Calculated properties

DFT (PBE) predicts that AlAg (space group C2/m) has a unit cell dimension a of 9.727 Å, a b-axis lattice constant of 2.942 Å, a unit cell dimension c of 4.782 Å, a crystallographic density D_x of 6.601 g/cm3, an average nearest-neighbor distance of 2.784 Å and a β (conventional cell) of 97.41 °.
DFT (PBE) gives PtAgSn2 (space group P-3m1) a heat of formation of -0.29 eV atom⁻¹.
r²SCAN+D3(BJ) gives Hg2ClI (space group I4mm) (+3% uniaxial strain along [110]) a unit cell dimension a of 4.826 Å, a unit cell dimension c of 11.29 Å, a crystallographic density D_x of 7.121 g/cm3, an average nearest-neighbor distance of 2.559 Å, a smallest first-neighbour distance of iodine of 2.717 Å and a largest I–ligand distance in the first coordination shell of 2.717 Å.
DFT (PBEsol) predicts that Cs2PdBr4 (space group P4/mmm) has an ε_s of 5.3.
HSE06@PBE predicts that MgCdSn2O6 (space group R3) (+3% biaxial strain in the (0001) plane, other dimensions held) has a calculated band gap of 2.66 eV.
WC gives SrNaIn2 (space group Fm-3m) an average DOS within approximately ±0.2 eV of the Fermi level of 0.528 states/eV per atom and a ⟨v_F⟩ of 8.028 10⁵ m/s.
DFT (PBEsol) predicts that Mg3SeTe2 (space group Imm2) has a Debye temperature Θ_D from the average sound velocity of 199.1 K.
DFT-LDA gives Zr2WVO8 (space group Cmmm) an average DOS within approximately ±0.4 eV of the Fermi level of 0.530 states/eV per atom, a spin polarization P close to the Fermi level of 45.66 % and a maximum local spin moment of 2.131 μ_B.